DFT results

According to spin-polarised G₀W₀@r2SCAN (with PBEsol+U's spin-orbit coupling added), cubic Cr4GaLiO8 (space group F-43m, #216) has a conduction band edge spin splitting (r2SCAN+G0W0 with SOC) of 0.00 eV, a spin–orbit-corrected G₀W₀(r²SCAN) bandgap of 3.85 eV and an onset of unoccupied d states measured from the conduction band bottom (G0W0+SOC, r2SCAN starting point) of 0.00 eV.